Computed values

Calculations on Al substituting for Ge in CaLaPd4Ge2 (P-6m2) (1 in 8) with r2SCAN meta-GGA yield a substitution energy of -0.38 eV.

Calculations on the (010) surface of InAuAs2 (C2/m) (3.7 Å film) with HSE06 hybrid DFT yield an electron affinity of 4.14 eV.

Calculations on the (10-10) surface of VFeSb (P63/mmc) (11.3 Å film) with r2SCAN meta-GGA yield a magnetic moment of 1.00 μB/atom.

Calculations on BaY2O2 (I4/mmm) with r²SCAN+rVV10 yield a density of states within about 0.2 eV of the Fermi level of 0.524 states/eV per atom.

Calculations on the (001) facet of LaPd2Au (Pmma) (13.7 Å film) with HSE06 hybrid DFT (remark: doubtful: it includes the strain energy of another functional's geometry) yield a surface energy of 0.98 J/m2.

Calculations on the (110) surface of Nb5Mo3 (P4/mmm) (4.5 Å film) with DFT (PBEsol) yield a calculated band gap of 0.00 eV.

With r2SCAN meta-GGA, we obtain for the (100) facet of V3Ru4Ni (I4/mmm) (4.2 Å film) a work function of 4.79 eV.

With r²SCAN+rVV10, we obtain for a vanadium substitutional on Co in Co3Si (P6_3/mmc) (1 in 18) a substitution energy of -0.78 eV.